First-principles data

Ir(hfac)(CO)2 adsorbed on Ir(111) precovered with 7.4 Si per nm², 1.61 nm² cell, hfac: hexafluoroacetylacetonate by rev-vdW-DF2 (remark: the surface itself rearranges) -> shortest bond from adsorbate Ir to surface Si 2.34 Å, shortest bond from adsorbate C to surface Si 1.93 Å, shortest bond from adsorbate O to surface Si 1.64 Å, longest Ir-C bond length within the adsorbate 2.14 Å, longest C-O bond length within the adsorbate 1.44 Å, Ir-O bond length within the adsorbate 1.99 Å